Simulation summary

Ge2NiTi(1 0 0) surface (Pmn21), 5.8 Å film
functional: LDA
WF: 4.72 eV

sanmartinite (O4WZn)
functional: HSE06@PBE
calculated energy gap: 4.67 eV

ordered Sn0.5Ge0.5O (P4/nmm)
functional: HSEsol
calculated widest gap in the density of states around EF: 1.223 eV
calculated HOMO-LUMO gap: 1.223 eV

O4SiTi (P2), substitutional Al on the Ti site (Al_Ti) (site 2 of 2), 1 in 6
functional: MACE-MPA-0 (machine-learned potential)
substitution energy: 2.00 eV

α-Zr
functional: PBEsol
D(E) averaged from about 0.4 eV below to about 0.4 eV above EF: 1.092 states/eV per atom

CHf2Sn MAX phase, substitutional Ga on the Sn site (Ga_Sn), 1 in 8
functional: PBEsol
substitution energy: -0.03 eV

ordered HgSe0.5Te0.5(11-20) surface (P3m1), 8.9 Å film
functional: PET-MAD-S 1.6 (machine-learned potential)
surface energy σ: 0.15 J/m^2

C2SiTi(11-20) surface (P3m1), 6.5 Å film
functional: HSE03
EA: 3.08 eV

CoGeNiSi3(11-20) surface (R3m), 3.9 Å film
functional: LDA
calculated energy gap: 0.00 eV

InPbPt5 (P4/mmm), neutral In-on-Pt antisite defect (In_Pt) (12-fold site), 28-atom cell, from the pure elements
functional: r2SCAN
remark: doubtful: it includes the strain energy of another functional's geometry
formation energy E_f: -0.48 eV

MnZn (Pm-3m), (110) surface, 6.2 Å film
functional: LDA
D(E) averaged from about 0.2 eV below to about 0.2 eV above EF: 0.924 states/eV per atom
spin polarization around the Fermi energy: -53.07 %
max. atomic spin moment ms: 3.190 μB

ScGa2AlO6 (R3)
functional: LAK
electron effective mass m*: 0.40 m₀